Relaxed structures from a DFT study of HI adsorbed on Si-terminated tetragonal MoSi2(112) precovered with 14.5 O per nm²

They can include metastable forms and reference structures, such as a clean host or a free molecule. Learned potentials proposed many of the starting structures, and made any amorphous part.

A slab (HIMo24O18Si60), relaxed in rev-vdW-DF2 with the first 48 atoms held:
104
Lattice="12.8556 0 0 -3.222 9.6417 0 0 0 27.5" pbc="T T F"
Si 3.178 3.18 6
Si 9.606 3.18 6
Si -0.039 6.394 6
Si 6.389 6.394 6
Si 3.172 9.608 6
Si 9.6 9.608 6
Si 5.609 2.397 6.673
Si 12.036 2.397 6.673
Si 2.392 5.611 6.673
Si 8.82 5.611 6.673
Si -0.825 8.825 6.673
Si 5.603 8.825 6.673
Mo 1.581 1.583 7.321
Mo 8.009 1.583 7.321
Mo 4.793 4.797 7.321
Mo 11.22 4.797 7.321
Mo 1.576 8.011 7.321
Mo 8.004 8.011 7.321
Si 3.982 0.769 7.968
Si 10.41 0.769 7.968
Si 0.765 3.983 7.968
Si 7.193 3.983 7.968
Si 3.977 7.197 7.968
Si 10.404 7.197 7.968
Si 3.196 3.199 8.641
Si 9.624 3.199 8.641
Si -0.02 6.413 8.641
Si 6.407 6.413 8.641
Si 3.191 9.627 8.641
Si 9.619 9.627 8.641
Mo 5.597 2.385 9.289
Mo 12.024 2.385 9.289
Mo 2.38 5.599 9.289
Mo 8.808 5.599 9.289
Mo -0.836 8.813 9.289
Mo 5.591 8.813 9.289
Si 1.57 1.571 9.937
Si 7.997 1.571 9.937
Si 4.781 4.785 9.937
Si 11.209 4.785 9.937
Si 1.564 7.999 9.937
Si 7.992 7.999 9.937
Si 4 0.787 10.609
Si 10.428 0.787 10.609
Si 0.784 4.001 10.609
Si 7.212 4.001 10.609
Si 3.995 7.215 10.609
Si 10.423 7.215 10.609
Mo 3.213 3.182 11.212
Mo 9.602 3.216 11.174
Mo 3.158 9.615 11.21
Mo 9.591 9.623 11.187
Mo -0.029 6.365 11.26
Mo 6.423 6.405 11.321
Si 12.053 2.355 11.922
Si 8.802 5.575 11.932
Si -0.889 8.904 11.94
Si 5.572 2.327 11.974
Si 2.429 5.512 12.022
Si 5.551 8.919 12.028
Si 1.645 1.662 12.488
Si 8.068 1.654 12.465
Si 11.081 4.91 12.524
Si 4.883 4.809 12.609
Si 1.657 8.079 12.579
Si 8.139 8.232 12.681
Mo -2.382 7.282 13.147
Mo 3.961 0.778 13.2
Mo 10.402 0.905 13.2
Mo 0.761 3.925 13.247
Mo 3.996 7.221 13.232
Mo 7.189 3.899 13.307
Si 6.57 6.526 13.738
Si -0.028 6.76 13.702
O -1.261 4.29 14.028
Si 5.616 2.339 14.474
O 9.801 2.376 14.642
O 7.627 5.575 14.625
O 3.967 2.478 14.738
O 0.889 5.757 14.729
O 5.614 0.683 14.755
O 12.301 0.714 14.845
O 5.788 7.513 14.822
Si 2.494 3.28 14.949
Si 3.404 8.996 14.918
Si 2.595 6.03 14.956
Si 9.221 6.166 15.032
Si -1.63 8.63 14.972
Si 6.194 9.226 15.122
O -0.275 9.618 15.103
Si 0.188 2.239 15.157
O 6.681 3.257 15.226
Si 10.671 3.565 15.255
O 7.924 0.002 15.709
H 2.73 0.73 15.725
O 2.96 4.639 15.786
O 9.822 4.833 15.845
Si 8.835 8.973 15.924
O 1.677 2.171 15.958
O 8.667 7.329 16.068
O -0.926 2.987 16.15
O -2.411 9.037 16.411
O 7.295 9.347 16.39
I 2.252 7.759 17.013
